Simulation summary

[r2SCAN] amorphous InGaZnO4 (cooled at 3 K/ps), Ga atom (bonded to 4 O; 3.76 Å from the defect) at an O vacancy holding one H (charge +1; as H on metal; the missing O was bonded to 2 In, 1 Ga and 1 Zn; nearest metals In at 2.1 Å, Zn at 2.2 Å, Ga at 2.2 Å, In at 2.8 Å and Ga at 3.3 Å) (remark: such values missed their lab check; a learned potential made the glass; includes a lasting rearrangement of the glass): quadrupole coupling C_Q of ⁷¹Ga = -15.4 MHz, field-gradient asymmetry η = 0.73